Relaxed structures from a DFT study of interstitial Ge at the 90° Shockley partial in Si (Fd-3m)

They can include metastable forms and reference structures, such as a clean host or a free molecule. Learned potentials proposed many of the starting structures, and made any amorphous part.

The host after the guest has left (Si576), relaxed in r2SCAN:
576
Lattice="18.8433 -18.9121 -0.0004 21.0148 18.9121 -0.0003 0 0 15.3992" pbc="T T T"
Si 16.451 -12.989 0.028
Si 23.078 -13 0.047
Si 18.667 -12.206 0.032
Si 25.25 -12.171 0.048
Si 11.924 -9.851 0.017
Si 25.211 -9.842 0.005
Si 7.471 -6.656 0.045
Si 9.701 -5.786 0.041
Si 35.337 2.772 0.049
Si 32.948 6.659 0.02
Si 19.567 9.061 0
Si 26.253 9.055 0
Si 15.201 9.811 0.026
Si 21.782 9.851 0.005
Si 28.493 9.856 0.023
Si 21.748 12.212 0.043
Si 17.327 13.011 0.044
Si 23.964 12.997 0.046
Si 21.007 -16.155 0.09
Si 16.544 -15.351 0.058
Si 9.691 -3.37 0.065
Si 5.062 -2.75 0.103
Si 37.859 -0.393 0.103
Si 35.553 0.401 0.088
Si 8.648 2.895 0.132
Si 4.339 3.562 0.099
Si 15.173 12.136 0.094
Si 17.213 15.371 0.071
Si 23.865 15.357 0.086
Si 19.394 16.167 0.081
Si 2.485 0.401 0.18
Si 31.759 -3.041 0.267
Si 4.741 -0.394 0.255
Si 31.157 -0.801 0.477
Si 9.093 0.618 0.532
Si 11.361 0.63 1.429
Si 28.974 -0.716 1.509
Si 15.742 -0.393 1.704
Si 13.143 -3.472 1.827
Si 15.443 -2.739 1.829
Si 22.363 -0.39 1.804
Si 18.003 0.398 1.774
Si 24.604 0.407 1.776
Si 18.283 2.748 1.835
Si 24.963 2.748 1.84
Si 11.776 2.91 1.794
Si 27.271 3.482 1.839
Si 13.991 3.597 1.818
Si 20.52 3.551 1.845
Si 15.312 -12.213 1.948
Si 21.933 -9.858 1.927
Si 15.287 -9.841 1.92
Si 28.514 -9.808 1.892
Si 17.518 -9.058 1.917
Si 24.127 -9.059 1.926
Si 10.811 -9.027 1.944
Si 30.728 -6.806 1.908
Si 17.547 -6.695 1.882
Si 24.136 -6.72 1.892
Si 26.337 -5.966 1.882
Si 13.079 -5.853 1.877
Si 19.778 -5.905 1.883
Si 26.37 -3.638 1.857
Si 19.875 -3.546 1.852
Si 28.575 -2.978 1.853
Si 22.104 -2.742 1.857
Si 14.052 5.935 1.865
Si 20.628 5.911 1.882
Si 27.339 5.859 1.882
Si 29.608 6.595 1.919
Si 16.26 6.697 1.892
Si 22.863 6.7 1.886
Si 9.685 6.79 1.878
Si 16.282 9.037 1.946
Si 29.614 9.013 1.936
Si 22.894 9.063 1.924
Si 11.899 9.794 1.9
Si 25.127 9.845 1.93
Si 18.471 9.86 1.929
Si 17.681 -16.146 1.991
Si 19.882 -15.357 2.001
Si 13.084 -13.022 1.953
Si 19.778 -13.001 1.963
Si 21.976 -12.21 1.965
Si 10.822 -6.621 1.952
Si 32.92 -6.036 2.034
Si 6.314 -5.888 1.975
Si 6.24 -3.516 2.014
Si 34.966 -2.769 2.021
Si 8.461 -2.649 2.026
Si 38.953 0.4 2.036
Si 31.947 2.633 1.959
Si 5.44 2.765 2.033
Si 34.165 3.517 1.974
Si 7.568 3.657 2.045
Si 7.506 5.986 1.979
Si 18.429 12.218 1.966
Si 25.102 12.217 1.965
Si 20.628 13.008 1.97
Si 20.514 15.365 2.004
Si 22.715 16.152 2.011
Si 1.371 -0.403 2.071
Si 34.557 -0.424 2.089
Si 32.868 -3.72 2.163
Si 32.268 0.286 2.246
Si 5.814 0.421 2.198
Si 8.091 -0.312 2.39
Si 12.374 -0.303 3.425
Si 28.031 0.285 3.486
Si 25.734 -0.41 3.641
Si 14.667 0.409 3.604
Si 12.02 -2.644 3.743
Si 19.064 -0.399 3.715
Si 21.313 0.411 3.732
Si 28.397 2.637 3.746
Si 14.996 2.752 3.736
Si 10.775 3.758 3.745
Si 18.632 -9.844 3.847
Si 20.846 -9.053 3.846
Si 27.418 -9.058 3.819
Si 14.164 -9.048 3.841
Si 14.19 -6.667 3.807
Si 20.873 -6.695 3.812
Si 27.416 -6.74 3.81
Si 29.637 -6.066 3.822
Si 16.443 -5.902 3.801
Si 23.086 -5.895 3.812
Si 29.634 -3.764 3.796
Si 16.539 -3.539 3.763
Si 23.18 -3.538 3.781
Si 18.797 -2.751 3.772
Si 25.4 -2.753 3.771
Si 21.604 2.761 3.769
Si 17.219 3.542 3.766
Si 23.869 3.549 3.771
Si 17.321 5.899 3.815
Si 23.971 5.911 3.807
Si 10.78 6.062 3.792
Si 12.998 6.739 3.797
Si 19.535 6.704 3.811
Si 26.227 6.674 3.812
Si 12.999 9.058 3.829
Si 26.254 9.055 3.849
Si 21.005 -16.154 3.932
Si 16.548 -15.35 3.91
Si 16.451 -12.99 3.879
Si 23.082 -12.996 3.895
Si 18.667 -12.204 3.881
Si 25.254 -12.164 3.897
Si 11.925 -9.85 3.867
Si 25.221 -9.831 3.855
Si 7.473 -6.662 3.888
Si 9.701 -5.787 3.888
Si 9.692 -3.372 3.913
Si 5.057 -2.748 3.946
Si 35.349 2.759 3.909
Si 30.732 3.359 3.871
Si 4.339 3.564 3.944
Si 30.72 5.78 3.868
Si 32.946 6.662 3.875
Si 19.564 9.064 3.85
Si 15.2 9.821 3.882
Si 28.496 9.848 3.862
Si 21.78 9.854 3.853
Si 21.744 12.215 3.889
Si 17.332 13.005 3.904
Si 23.961 12.999 3.893
Si 17.229 15.36 3.944
Si 23.859 15.359 3.93
Si 19.406 16.163 3.943
Si 37.911 -0.393 3.987
Si 2.472 0.4 3.996
Si 35.636 0.396 4.005
Si 8.65 2.896 3.982
Si 15.169 12.149 3.954
Si 31.759 -2.894 4.057
Si 4.732 -0.393 4.085
Si 31.337 -0.6 4.381
Si 9.097 0.619 4.38
Si 29.08 -0.626 5.335
Si 11.362 0.631 5.279
Si 15.736 -0.394 5.557
Si 22.416 -0.388 5.639
Si 17.996 0.397 5.63
Si 24.685 0.398 5.595
Si 11.777 2.912 5.645
Si 28.52 -9.796 5.742
Si 17.553 -6.689 5.731
Si 24.16 -6.695 5.741
Si 13.079 -5.851 5.726
Si 19.785 -5.9 5.732
Si 26.366 -5.926 5.73
Si 26.427 -3.588 5.699
Si 13.14 -3.471 5.677
Si 19.889 -3.541 5.698
Si 28.644 -2.901 5.695
Si 15.439 -2.739 5.68
Si 22.124 -2.736 5.7
Si 18.284 2.745 5.685
Si 24.977 2.746 5.687
Si 27.282 3.473 5.684
Si 13.99 3.601 5.67
Si 20.519 3.554 5.696
Si 14.052 5.94 5.719
Si 20.629 5.913 5.73
Si 27.341 5.857 5.73
Si 16.256 6.711 5.748
Si 22.863 6.702 5.735
Si 9.687 6.8 5.728
Si 17.701 -16.137 5.839
Si 19.898 -15.346 5.849
Si 13.093 -13.009 5.804
Si 19.79 -12.99 5.81
Si 15.321 -12.204 5.799
Si 21.987 -12.197 5.813
Si 15.292 -9.834 5.769
Si 21.946 -9.844 5.775
Si 17.524 -9.052 5.766
Si 10.811 -9.021 5.793
Si 24.142 -9.038 5.774
Si 30.734 -6.781 5.762
Si 10.822 -6.617 5.802
Si 6.313 -5.885 5.816
Si 31.97 2.655 5.84
Si 34.186 3.532 5.828
Si 7.51 5.992 5.828
Si 29.598 6.63 5.78
Si 29.608 9.035 5.79
Si 16.275 9.057 5.808
Si 22.895 9.065 5.772
Si 11.902 9.814 5.752
Si 25.127 9.848 5.777
Si 18.472 9.86 5.783
Si 18.432 12.214 5.823
Si 25.102 12.219 5.811
Si 20.632 13.005 5.823
Si 32.909 -5.964 5.876
Si 6.24 -3.513 5.856
Si 34.977 -2.752 5.883
Si 8.461 -2.648 5.872
Si 1.423 -0.398 5.917
Si 39.038 0.416 5.881
Si 5.441 2.768 5.878
Si 7.569 3.661 5.892
Si 20.523 15.36 5.862
Si 22.724 16.151 5.864
Si 32.842 -3.627 5.985
Si 34.62 -0.402 5.994
Si 5.808 0.421 6.035
Si 8.086 -0.311 6.231
Si 32.343 0.327 6.283
Si 12.369 -0.302 7.275
Si 28.094 0.306 7.349
Si 25.783 -0.4 7.493
Si 14.661 0.408 7.455
Si 16.448 -5.896 7.649
Si 16.544 -3.535 7.61
Si 23.2 -3.527 7.625
Si 18.804 -2.748 7.616
Si 25.425 -2.739 7.616
Si 12.017 -2.643 7.592
Si 19.083 -0.398 7.557
Si 21.343 0.409 7.567
Si 28.415 2.658 7.604
Si 14.996 2.751 7.584
Si 21.61 2.761 7.615
Si 17.218 3.54 7.612
Si 23.874 3.545 7.617
Si 10.774 3.762 7.595
Si 10.781 6.067 7.641
Si 12.998 6.751 7.648
Si 16.47 -12.972 7.727
Si 23.089 -12.987 7.744
Si 18.683 -12.191 7.729
Si 25.261 -12.153 7.745
Si 11.931 -9.837 7.716
Si 18.642 -9.832 7.695
Si 25.23 -9.819 7.704
Si 14.17 -9.038 7.689
Si 20.856 -9.043 7.694
Si 27.426 -9.039 7.668
Si 14.194 -6.659 7.655
Si 20.883 -6.685 7.66
Si 27.43 -6.718 7.66
Si 7.468 -6.646 7.737
Si 29.648 -6.026 7.675
Si 23.097 -5.884 7.66
Si 9.7 -5.782 7.737
Si 29.657 -3.717 7.656
Si 30.743 3.406 7.719
Si 30.724 5.818 7.716
Si 17.324 5.895 7.658
Si 23.971 5.91 7.654
Si 19.537 6.703 7.66
Si 26.225 6.675 7.658
Si 32.957 6.68 7.725
Si 12.998 9.074 7.681
Si 19.569 9.061 7.699
Si 26.253 9.058 7.696
Si 15.186 9.872 7.736
Si 21.785 9.852 7.703
Si 28.487 9.872 7.709
Si 21.752 12.211 7.739
Si 23.967 12.998 7.743
Si 21.017 -16.147 7.781
Si 16.578 -15.33 7.759
Si 9.689 -3.367 7.762
Si 5.066 -2.749 7.796
Si 38.012 -0.383 7.818
Si 2.506 0.408 7.848
Si 35.789 0.439 7.816
Si 35.385 2.784 7.755
Si 8.648 2.899 7.831
Si 4.348 3.572 7.793
Si 15.144 12.22 7.815
Si 17.333 13.011 7.756
Si 17.223 15.361 7.804
Si 23.869 15.358 7.78
Si 19.409 16.163 7.794
Si 31.779 -2.844 7.949
Si 4.753 -0.391 7.936
Si 9.086 0.619 8.229
Si 31.401 -0.561 8.422
Si 11.354 0.63 9.129
Si 29.113 -0.603 9.235
Si 15.74 -0.393 9.402
Si 24.703 0.399 9.442
Si 13.142 -3.467 9.525
Si 19.895 -3.536 9.544
Si 15.442 -2.737 9.527
Si 22.13 -2.732 9.542
Si 22.428 -0.385 9.485
Si 18.002 0.397 9.47
Si 18.285 2.745 9.532
Si 24.981 2.749 9.537
Si 11.774 2.91 9.493
Si 27.283 3.484 9.535
Si 13.988 3.597 9.516
Si 20.521 3.552 9.542
Si 15.343 -12.18 9.646
Si 15.304 -9.815 9.618
Si 21.95 -9.838 9.624
Si 28.524 -9.785 9.592
Si 10.812 -9.009 9.64
Si 17.533 -9.04 9.614
Si 24.145 -9.033 9.623
Si 17.559 -6.68 9.579
Si 24.164 -6.689 9.59
Si 30.737 -6.749 9.62
Si 19.79 -5.894 9.578
Si 26.37 -5.918 9.58
Si 13.081 -5.845 9.575
Si 26.433 -3.58 9.552
Si 28.647 -2.881 9.559
Si 14.052 5.936 9.563
Si 20.63 5.911 9.58
Si 27.341 5.868 9.578
Si 16.258 6.706 9.584
Si 22.864 6.7 9.585
Si 29.587 6.672 9.614
Si 9.69 6.808 9.577
Si 16.279 9.05 9.632
Si 22.897 9.063 9.623
Si 29.603 9.064 9.633
Si 11.905 9.838 9.603
Si 25.129 9.846 9.628
Si 18.475 9.857 9.629
Si 17.72 -16.13 9.688
Si 19.911 -15.339 9.699
Si 13.12 -12.974 9.652
Si 19.798 -12.984 9.66
Si 21.993 -12.192 9.662
Si 10.823 -6.609 9.65
Si 6.314 -5.885 9.674
Si 6.24 -3.513 9.713
Si 34.975 -2.726 9.736
Si 8.461 -2.647 9.725
Si 39.09 0.427 9.731
Si 32.009 2.741 9.657
Si 5.441 2.771 9.731
Si 34.226 3.575 9.673
Si 7.57 3.664 9.743
Si 7.512 5.997 9.677
Si 18.439 12.211 9.668
Si 25.103 12.218 9.664
Si 20.639 13.002 9.669
Si 20.535 15.357 9.706
Si 22.734 16.152 9.711
Si 32.896 -5.883 9.763
Si 1.457 -0.395 9.767
Si 34.813 -0.353 9.769
Si 32.799 -3.516 9.939
Si 5.805 0.423 9.897
Si 8.084 -0.31 10.088
Si 32.638 0.482 10.145
Si 12.371 -0.302 11.124
Si 28.107 0.326 11.218
Si 14.665 0.408 11.301
Si 12.019 -2.643 11.443
Si 19.078 -0.397 11.4
Si 25.786 -0.399 11.35
Si 21.333 0.409 11.405
Si 14.996 2.751 11.432
Si 10.773 3.759 11.443
Si 18.643 -9.831 11.545
Si 14.174 -9.03 11.538
Si 20.855 -9.043 11.543
Si 27.42 -9.045 11.519
Si 14.196 -6.654 11.504
Si 20.879 -6.685 11.508
Si 27.418 -6.724 11.514
Si 29.633 -6.024 11.534
Si 16.45 -5.893 11.498
Si 23.093 -5.885 11.508
Si 29.604 -3.709 11.541
Si 16.545 -3.532 11.458
Si 23.192 -3.527 11.472
Si 18.805 -2.747 11.463
Si 25.416 -2.743 11.468
Si 28.421 2.682 11.456
Si 21.608 2.76 11.463
Si 17.219 3.541 11.459
Si 23.872 3.546 11.465
Si 30.731 3.494 11.514
Si 17.323 5.898 11.503
Si 23.971 5.909 11.505
Si 30.715 5.875 11.537
Si 10.78 6.063 11.488
Si 12.998 6.742 11.491
Si 19.538 6.702 11.509
Si 26.226 6.674 11.511
Si 13 9.062 11.52
Si 19.569 9.061 11.549
Si 26.254 9.056 11.549
Si 21.012 -16.15 11.638
Si 16.591 -15.327 11.606
Si 16.475 -12.968 11.576
Si 23.085 -12.991 11.595
Si 18.687 -12.189 11.58
Si 25.258 -12.158 11.596
Si 11.934 -9.823 11.563
Si 25.224 -9.824 11.553
Si 7.47 -6.652 11.595
Si 9.701 -5.784 11.59
Si 9.69 -3.368 11.614
Si 35.402 2.786 11.606
Si 4.344 3.568 11.647
Si 32.963 6.7 11.566
Si 15.198 9.835 11.561
Si 21.784 9.852 11.553
Si 28.491 9.862 11.571
Si 15.17 12.167 11.623
Si 21.751 12.212 11.591
Si 17.342 13.005 11.598
Si 23.966 12.998 11.595
Si 17.239 15.358 11.634
Si 23.867 15.359 11.634
Si 19.425 16.158 11.638
Si 5.064 -2.748 11.651
Si 38.076 -0.386 11.665
Si 2.486 0.404 11.724
Si 35.884 0.438 11.669
Si 8.647 2.897 11.681
Si 4.741 -0.391 11.8
Si 31.665 -2.772 11.969
Si 9.089 0.618 12.082
Si 32.598 0.608 12.588
Si 11.358 0.63 12.979
Si 28.786 -0.638 13.224
Si 15.741 -0.393 13.251
Si 22.403 -0.387 13.325
Si 18.003 0.397 13.318
Si 24.665 0.4 13.281
Si 11.775 2.911 13.342
Si 28.514 -9.806 13.439
Si 17.557 -6.681 13.429
Si 24.13 -6.72 13.442
Si 26.329 -5.967 13.435
Si 19.787 -5.896 13.429
Si 13.081 -5.849 13.427
Si 26.338 -3.641 13.422
Si 13.143 -3.469 13.376
Si 19.889 -3.538 13.393
Si 28.523 -2.954 13.44
Si 15.443 -2.738 13.377
Si 22.122 -2.736 13.392
Si 31.059 -0.792 13.427
Si 18.284 2.746 13.381
Si 24.972 2.746 13.385
Si 32.013 2.765 13.379
Si 27.274 3.479 13.386
Si 13.99 3.597 13.365
Si 20.521 3.551 13.392
Si 14.052 5.936 13.411
Si 20.629 5.911 13.43
Si 27.341 5.861 13.432
Si 16.259 6.703 13.434
Si 22.863 6.7 13.435
Si 9.684 6.792 13.425
Si 11.897 9.798 13.444
Si 17.701 -16.139 13.548
Si 13.119 -12.96 13.496
Si 19.786 -12.995 13.514
Si 15.342 -12.176 13.494
Si 21.982 -12.206 13.515
Si 21.934 -9.855 13.475
Si 15.304 -9.814 13.467
Si 24.127 -9.057 13.474
Si 10.812 -9.019 13.495
Si 17.532 -9.041 13.465
Si 30.729 -6.801 13.453
Si 10.823 -6.615 13.503
Si 6.314 -5.886 13.526
Si 34.946 -2.754 13.537
Si 34.631 -0.388 13.45
Si 34.223 3.601 13.506
Si 7.506 5.987 13.527
Si 29.598 6.633 13.484
Si 16.28 9.047 13.482
Si 29.608 9.038 13.497
Si 22.895 9.064 13.473
Si 25.128 9.846 13.479
Si 18.474 9.857 13.479
Si 18.436 12.212 13.519
Si 25.102 12.218 13.515
Si 20.635 13.003 13.523
Si 19.897 -15.349 13.555
Si 32.925 -6.041 13.574
Si 6.24 -3.514 13.564
Si 8.461 -2.648 13.576
Si 1.423 -0.399 13.65
Si 39.037 0.415 13.631
Si 5.438 2.766 13.583
Si 7.567 3.657 13.594
Si 20.529 15.359 13.561
Si 22.728 16.151 13.567
Si 32.849 -3.731 13.704
Si 5.805 0.42 13.752
Si 8.085 -0.311 13.94
Si 12.374 -0.302 14.974
Si 25.622 -0.414 15.24
Si 27.862 0.306 15.151
Si 14.667 0.408 15.152
Si 16.446 -5.9 15.35
Si 16.543 -3.537 15.309
Si 23.152 -3.547 15.335
Si 25.36 -2.766 15.336
Si 18.803 -2.749 15.315
Si 12.02 -2.644 15.293
Si 19.075 -0.398 15.252
Si 21.33 0.409 15.26
Si 28.374 2.631 15.306
Si 14.997 2.751 15.283
Si 21.606 2.76 15.314
Si 17.22 3.54 15.31
Si 23.869 3.546 15.315
Si 10.774 3.757 15.294
Si 10.778 6.06 15.339
Si 12.997 6.737 15.343
Si 18.63 -9.846 15.397
Si 20.843 -9.058 15.396
Si 27.408 -9.076 15.368
Si 14.165 -9.048 15.39
Si 27.396 -6.763 15.36
Si 14.191 -6.666 15.356
Si 20.864 -6.7 15.362
Si 29.617 -6.103 15.369
Si 23.074 -5.903 15.363
Si 29.6 -3.81 15.357
Si 30.744 3.287 15.368
Si 30.73 5.742 15.389
Si 17.323 5.897 15.355
Si 23.97 5.91 15.355
Si 19.537 6.701 15.36
Si 26.226 6.674 15.361
Si 12.998 9.055 15.372
